r2SCAN meta-GGA predicts that Ti3ZnC2 MAX phase has a formation energy per atom of -0.78 eV/atom. r2SCAN meta-GGA gives NiZn10Si9P20 (I-4) a formation energy per atom of -0.35 eV/atom. HSE06 hybrid DFT predicts that BeGa2SiN4 (Pc) has a formation energy per atom of -0.92 eV/atom. r2SCAN+rVV10 predicts that KNbN2 (C2/c, monoclinic) has a formation energy per atom of -0.93 eV/atom. r2SCAN+U gives CuVO3 (R3c, rhombohedral) (spin polarisation off) a formation energy per atom of -1.74 eV/atom. r2SCAN meta-GGA gives SrHf20S12 (P2/m, monoclinic) a formation energy per atom of -1.26 eV/atom. r2SCAN meta-GGA predicts that LiCa2Mg2AlN4 (P-1, triclinic) has a formation energy per atom of -1.08 eV/atom. r2SCAN+U gives LiGdMg2Mo6O16 (P3m1, trigonal) a formation energy per atom of -2.31 eV/atom. r2SCAN meta-GGA gives FePt4Ga3 (R3, rhombohedral) a formation energy per atom of -0.55 eV/atom. r2SCAN meta-GGA predicts that CaMg15Ge16AsN31 (P1, triclinic) has a formation energy per atom of -0.67 eV/atom. r2SCAN+rVV10 predicts that B2SO6 (C2/m, monoclinic) has a formation energy per atom of -1.94 eV/atom. HSE06 hybrid DFT gives Ti3N2S3 (Cmcm, orthorhombic) a formation energy per atom of -1.27 eV/atom. r2SCAN+rVV10 predicts that Cs4CaH4S (I4/m, tetragonal) has a formation energy per atom of -0.66 eV/atom. r2SCAN+rVV10 predicts that Ba2N (P-3m1, trigonal) has a formation energy per atom of -0.56 eV/atom. r2SCAN meta-GGA predicts that LiSrCaAlSbSe2 (R-3m, rhombohedral) has a formation energy per atom of -1.51 eV/atom. r2SCAN meta-GGA predicts that SrZrAsN (P4/nmm, tetragonal) has a formation energy per atom of -1.54 eV/atom. HSE06 hybrid DFT predicts that TaMoO4 (P-421m, tetragonal) has a formation energy per atom of -2.42 eV/atom. r2SCAN+rVV10 gives KTi3Sn2Sb3 (P6/mmm, hexagonal) a formation energy per atom of -0.41 eV/atom. DFT (PBEsol) gives BeAl2C2 (P1, triclinic) a formation energy per atom of -0.12 eV/atom. HSE06+D3 gives BiMg2SbAs2Br4 (R3m) a formation energy per atom of -0.93 eV/atom. r2SCAN meta-GGA gives pyrochlore Yb2V2O7 a formation energy per atom of -3.07 eV/atom. r2SCAN meta-GGA predicts that Pd4S (I4/mmm, tetragonal) has a formation energy per atom of -0.15 eV/atom. As measured, Pd4S (P-421c) has a formation enthalpy of -67 kJ/mol (298 K). r2SCAN meta-GGA predicts that Ru2PtGa4 (Amm2, orthorhombic) has a formation energy per atom of -0.40 eV/atom. r2SCAN+rVV10 gives KW3Te3 (R-3, rhombohedral) a formation energy per atom of -0.07 eV/atom.